First-principles data

We ran optB88-vdW on a neutral manganese vacancy (site 1 of 2) in Mn$_3$Rb$_2$Se$_4$ [Ibam, no. 72] (36-atom host supercell) (remark: not the ground state) and found that its calculated largest eigenvalue gap in the neighborhood of the Fermi level is 0.232 eV and its calculated HOMO-LUMO gap is 0.000 eV.
When a nanosheet of Hf$_3$Se$_6$Te$_2$V [Pm, no. 6] (1L nanosheet) is calculated with HSE06+D3(BJ) (remark: doubtful: it includes the strain energy of another functional's geometry), the ΔE$_f$ is -1.04 eV per atom.
We ran LDA on scandium substituting for zirconium in ordered Hf$_{0.5}$Zr$_{0.5}$Al$_2$ [F-43m, no. 216] (1 of 4 replaced) and found that its DOS within ~0.4 eV of E$_F$ is 0.396 states/eV per atom.
When the (100) surface of LaInO [P4/nmm] (6.1 Å film) is calculated with r2SCAN, the γ$_{surf}$ is 0.75 J m⁻².